Computed values

Calculations on H_i in a-InGaZnO$_{4}$ (quench rate 3 K/ps) (realization no. 7 of the 168-atom cell) with HSE06 (relaxed in HSE06) (remark: a learned potential made the glass; not checked against measurements; the RPA puts such levels lower in energy) yield a depth of the (+1/-1) level below the conduction band edge with each charge state at its most stable site and only the hydride counted at -1 of -0.69 eV and a (+1/-1) charge transition level below the conduction band minimum, between the most stable site of each charge state of -0.42 eV.